Computed values

- rhombohedral La2NiMnO6 [R-3]: HSE calculated min. direct gap 3.33 eV